First-principles data

Formula	Method	Remark	Result
K(100) on AlGa3N4(010) [wurtzite (11-20)]	r2SCAN+rVV10	this method failed a lab check: work of separation	work of separation 0.641 J/m²
PdCoO2(0001) on Cu3Sn(100)	r2SCAN+rVV10	-	work of separation 4.39 J/m²; shortest distance across 2.60 Å; contact potential -0.0392 eV
Fe(100) on RuSi(100), fit 2	r2SCAN+rVV10	this method failed a lab check: work of separation	work of separation 3.45 J/m²
LaZn(111) on GeSe(100)	r2SCAN+rVV10	this method failed a lab check: work of separation	work of separation 1.49 J/m²